## radium magnesium fluoride Ra2MgF6 in Fm-3m, no. 225
r2SCAN meta-GGA results
calculated density: 6.86 g/cm³
E_hull (compound itself excluded from the hull): 38 meV atom⁻¹
cohesive energy (E_coh): 5.07 eV per atom

## Sr-Be compound SrBe2 in P6/mmm, no. 191
DFT (PBE) results
calculated density: 2.78 g/cm³
E_hull (compound itself excluded from the hull): 531 meV atom⁻¹
cohesive energy (E_coh): 2.53 eV per atom
total density of states (TDOS) at E_F: 0.88 per eV per atom